First-principles data

A vanadium substitutional on Nb in tetragonal Nb$_2$Ni$_9$Cu (P4/mmm, no. 123) (1 of 8 replaced) was studied in PET-MAD-S 1.6 (machine-learned potential), where its substitutional energy equals 0.09 eV. Within hybrid DFT (HSE06), a (001) slab of tetragonal ScZrGe (P4/nmm, no. 129) (7.5 Å slab) is found to have a work function of 3.02 eV. A (100) slab of orthorhombic Zr$_3$GeO (Cmcm, no. 63) (3.5 Å slab) was studied in hybrid DFT (HSE06) (remark: doubtful: it includes the strain energy of another functional's geometry), where its γ$_{surf}$ equals 1.74 J/m^2. hexagonal Mn$_4$NiAuN$_2$ (P$\bar{6}$m2, no. 187) was studied in PBEsol+DMFT, where its maximum dynamically screened moment of a d shell in the paramagnetic state equals 2.741 Bohr magnetons and its maximum equal-time d-shell moment equals 3.135 Bohr magnetons. A neutral Sb-on-Au antisite (next to 5 In and 3 Sb) in Au4In3Sn3Sb2 (Cm) (36-atom cell, from the pure elements) was studied in DFT (PBEsol), where its defect formation enthalpy ΔH$_f$ equals 1.32 eV. Within HSE03, a neutral Ta-site vacancy in tetragonal TiTa$_2$Mo$_5$ (I4/mmm, no. 139) (32-atom host supercell) is found to have an average DOS within approximately ±0.4 eV of the Fermi level of 0.720 states/eV per atom. The (001) surface of GdVO3 (Pnma) (7.9 Å film) was studied in r2SCAN+SOC (remark: not the ground state; doubtful: it includes the strain energy of another functional's geometry), where its γ$_{surf}$ equals 1.53 J/m^2. Within hybrid DFT (HSE06), a neutral Al interstitial in monoclinic Sc$_2$GaAlN$_4$ (Pm, no. 6) (vs. pure elements, 32 atoms/cell) (remark: doubtful: it includes the strain energy of another functional's geometry) is found to have a defect formation enthalpy ΔH$_f$ of 4.00 eV. A Fe substitutional on Rh (next to 2 Cu, 6 Mg and 6 Rh) in monoclinic Mg$_5$Rh$_6$Cu (C2/m, no. 12) (1 of 12 replaced) was studied in DFT (PBEsol), where its average DOS within approximately ±0.4 eV of the Fermi level equals 0.791 states/eV per atom, its spin polarization near the Fermi level equals -11.32 %, its total spin magnetic moment of the cell equals 3.888 Bohr magnetons and its largest local magnetic moment (spin contribution) equals 2.990 Bohr magnetons. An atomically thin sheet of monoclinic Sn$_2$Se$_3$Te (Pm, no. 6) (2L) was studied in r2SCAN+D3(BJ) (remark: doubtful), where its E$_{vac}$ − E$_{CBM}$ equals 5.68 eV. Within MS-B86bl, a (101) slab of tetragonal LuPb$_2$ (I4/mmm, no. 139) (10.9 Å slab) (remark: doubtful: it includes the strain energy of another functional's geometry) is found to have a γ$_{surf}$ of 0.66 J/m^2. A (110) slab of cubic NiAlGe (F$\bar{4}$3m, no. 216) (9.9 Å slab) was studied in MACE-MPA-0 (machine-learned potential), where its γ$_{surf}$ equals 1.24 J/m^2.